With PBEsol, we obtain for Cu-site Rh in B2 PdCu (substituted fraction x = 1/16) (remark: doubtful: the average over energy may be far from the value at the Fermi level itself, and can even change the other way) an electronic DOS in a window of about ±0.4 eV centered on the Fermi energy of 0.993 states/eV per atom. Calculations on Cu-site Ag (6-fold site) in Ti3Cu3O [Fd-3m, #227] (substituted fraction x = 1/12) with PBEsol yield an electronic DOS in a window of about ±0.4 eV centered on the Fermi energy of 0.868 states/eV per atom.